{"formula": "YCu3P2", "sg": "C2/m", "xc": "r²SCAN", "nearest neighbours (Cu–P) [Å]": 2.24, "nearest neighbours (Y–P) [Å]": 2.81}
{"formula": "Mg4InSn4", "sg": "I4/m", "xc": "r²SCAN", "nearest neighbours (Mg–Sn) [Å]": 3.03, "nearest neighbours (Mg–In) [Å]": 3.12}